1. Hf2ZrSSe5 (space group P3m1): rVV10 electron effective mass 0.49 m_e
2. BiMgCa2As (space group Cmc2_1): GGA-PBEsol electron effective mass 0.31 m_e
3. HfLi2BaSe3S (space group Cm): AM05 electron effective mass 0.78 m_e
4. Rb3KS2 (space group P-4m2): DFT-LDA electron effective mass 0.32 m_e
5. In2PAs (space group I-42d): rSCAN electron effective mass 0.04 m_e
6. ordered HgAs0.25P1.75 (space group P1): r²SCAN electron effective mass 0.29 m_e
7. BaRbSb (space group P6_3/mmc): AM05 (remark: doubtful) electron effective mass 0.24 m_e
8. Pb2MgBr5Cl (space group Cm): SCAN+rVV10 electron effective mass 0.55 m_e